With PBE0-D3(BJ)//ωB97X-D3(BJ), we obtain for gaseous CuBr2⁺ (triplet, cation of: copper dibromide) (remark: the singlet is spin-contaminated, so the true gap is probably about twice this; a ground state's spin is unsure) an electronic energy of the singlet relative to the triplet of 0.07 eV.

With PBE0-D3(BJ)//ωB97X-D3(BJ), we obtain for gaseous WI3⁺ (triplet, cation of: tungsten triiodide) (remark: the singlet is spin-contaminated, so the true gap may differ much; a ground state's spin is unsure) an electronic energy of the singlet relative to the triplet of 0.23 eV.

Calculations on gaseous Rh(hfac) (name: (hexafluoroacetylacetonato)rhodium) with PBE0-D3(BJ)//ωB97X-D3(BJ) (remark: the singlet is spin-contaminated, so the true gap may differ much; a ground state's spin is unsure) yield an electronic energy of the singlet relative to the triplet of 0.06 eV.

Calculations on gaseous MoCp2Me⁺ (triplet, cation of: bis(cyclopentadienyl)(methyl)molybdenum) with r²SCAN-D4//ωB97X-D3(BJ) (remark: a ground state's spin is unsure) yield an electronic energy of the singlet relative to the triplet of 0.20 eV.